DFT results

TiMoSi₄ (C2/m, monoclinic) by r2SCAN+SOC => electronic density of states near the Fermi level (within about 0.4 eV) 0.430 states/eV per atom
SrTe₃ (P4̄2₁m, tetragonal), (100) face, film 15.5 angstroms in thickness by HISS => E_vac − E_CBM 3.95 eV